{"formula": "clean GaN (11-20)", "case": "neutral Si atom on Ga's site, 1.14 nm² surface cell", "xc": "HSE06-D3(BJ)//r2SCAN+rVV10", "remark": "r2SCAN+rVV10 missed its lab check; the reference has a trapped carrier, so it depends on that one's depth", "segregation energy from the fifth atomic layer to the top atomic layer (negative if favourable) [eV]": -0.74, "segregation energy from the fifth atomic layer to the second atomic layer (negative if favourable) [eV]": -0.77, "energy change on moving the solute from the fifth to the third atomic layer (negative if favourable) [eV]": -0.44, "segregation energy from the fifth atomic layer to the fourth atomic layer (negative if favourable) [eV]": -0.19}